[HISS] CdHg2Se2Te (space group Cmc21), (100) surface, 19.8 Å film: calculated minimum direct energy gap = 1.326 eV
[GGA-PBEsol] SrCaCu2As2 (space group P-3m1), (11-20) surface, 6.3 Å film: calculated minimum direct energy gap = 0.168 eV
[HISS+SOC] MgCd2STe2 (space group Cm), (0 1 0) surface plane, slab thickness = 11.0 Å: calculated minimum direct energy gap = 2.804 eV
[HSE06 hybrid DFT] CdGeN2 (space group Pna21), (010) surface, 3.4 Å film: calculated minimum direct energy gap = 2.615 eV